Calculated properties

Task: estimate the MS-B86bl result for W substituting for V in VNi2Ga in I4/mmm (1 in 8).
Answer: electronic density of states near the Fermi level (within about 0.4 eV) 0.814 states/eV per atom

Task: estimate the PBEsol result for Ba₂Al in #139.
Answer: electronic density of states near the Fermi level (within about 0.4 eV) 0.863 states/eV per atom

Task: estimate the PBEsol result for W₆Nb₃Mo₃Pt₄ in #42.
Answer: electronic density of states near the Fermi level (within about 0.4 eV) 0.919 states/eV per atom

Q: What does SCAN+rVV10 give for Co_{Cr} in alpha-Cr (6.25% Co substitution) (remark: doubtful)?
A: The electronic density of states near the Fermi level (within about 0.4 eV) is 0.408 states/eV per atom, the spin polarization near the Fermi level is 47.58 %, the cell spin magnetic moment is 2.98 μ_B and the maximum local spin moment is 2.060 μ_B.

Task: estimate the r²SCAN+SOC result for PdNi2Ge2 in P1.
Answer: electronic density of states near the Fermi level (within about 0.4 eV) 0.410 states/eV per atom

Task: estimate the LDA result for neutral V_{Te} (site 1 of 2) in Y₈BTe₄S₃ in #166 (32 atoms per supercell).
Answer: electronic density of states near the Fermi level (within about 0.4 eV) 0.426 states/eV per atom

Q: What does r2SCAN give for Ga_{Sn} (next to 6 S) in NbSn₂S₅Se in #1 (sublattice concentration 1/8)?
A: The electronic density of states near the Fermi level (within about 0.4 eV) is 0.231 states/eV per atom.

Task: estimate the HSE06 result for V₇Ru in #229.
Answer: electronic density of states near the Fermi level (within about 0.4 eV) 1.062 states/eV per atom

Task: estimate the PBEsol result for Cd_{Sb} (8-fold site) in Ce₃TiSb₅ in #193 (sublattice concentration 1/20).
Answer: electronic density of states near the Fermi level (within about 0.4 eV) 2.704 states/eV per atom, spin polarization near the Fermi level 47.79 %, cell spin magnetic moment 8.011 μ_B and maximum local spin moment 0.589 μ_B

Task: estimate the MS1 result for Zr_{Ta} in TaPd in #129 (sublattice concentration 1/16).
Answer: electronic density of states near the Fermi level (within about 0.4 eV) 0.511 states/eV per atom

Task: estimate the PBEsol result for neutral V_{Sr} (8-fold site) in Sr₄Mg₃ in #191 (42 atoms per supercell).
Answer: electronic density of states near the Fermi level (within about 0.4 eV) 1.074 states/eV per atom

Task: estimate the HSE06 result for In_{Pd} (next to 7 Al, 1 Hf and 6 Pd) in HfPd₃Al₂ in #164 (sublattice concentration 1/18).
Answer: electronic density of states near the Fermi level (within about 0.4 eV) 0.377 states/eV per atom

Task: estimate the r²SCAN+SOC result for Li substituting for Ge in orthorhombic Cu2GeSe3 in Imm2 (1 in 5).
Answer: electronic density of states near the Fermi level (within about 0.4 eV) 0.372 states/eV per atom

Q: What does PBEsol give for neutral V_{Zr} in ordered Zr₀.₈Ti₀.₂N in #87 (30 atoms per supercell)?
A: The electronic density of states near the Fermi level (within about 0.4 eV) is 0.290 states/eV per atom.

Task: estimate the rev-vdW-DF2 result for Hf₅N₄ in #166.
Answer: electronic density of states near the Fermi level (within about 0.4 eV) 0.419 states/eV per atom

Task: estimate the HSE06 result for a neutral Y vacancy (next to 2 Al and 6 Zn) in Y4Zn3Al in Pmmm (32-atom cell).
Answer: electronic density of states near the Fermi level (within about 0.4 eV) 0.576 states/eV per atom